Calculations on interstitial He in Co (space group Fm-3m) (ferromagnetic, most stable site, He next to 4 Co, He taken from He gas) with PBEsol on rescaled RPBE geometries (remark: not checked against measurements) yield an energy of solution ΔE_sol (ZPE not included) of 4.50 eV and a ZPE-corrected solution energy (ZPE from RPBE) of 4.58 eV.

Calculations on one extra Sn atom in amorphous SiC:H containing 42% H (q = +2, EF = Eg/2 above the VBM, average of the lowest-energy sites of all cells) with PBEsol on r²SCAN geometries (remark: not checked against measurements; the glass is a bond-switching model) yield a solution energy referenced to bulk Sn of 4.25 eV and an E_sol (ref. free Sn atom) of 0.68 eV.